DFT results

[ωB97X-D3(BJ)] transition state for conversion of GaF₃ and CH₃SH into Ga(CH₃S)F₂ and HF by homogeneous vapor-phase protonolysis, singlet-state reaction: length of the developing hydrogen–fluorine bond = 1.18 Å, MBO of the forming H–F bond = 0.42
[ωB97X-D3(BJ)] transition state for conversion of Rh(CH₃O)F₅ and CH₃OH into Rh(CH₃O)₂F₄ and HF by homogeneous vapor-phase protonolysis, on the doublet surface: length of the developing hydrogen–fluorine bond = 1.10 Å, MBO of the forming H–F bond = 0.57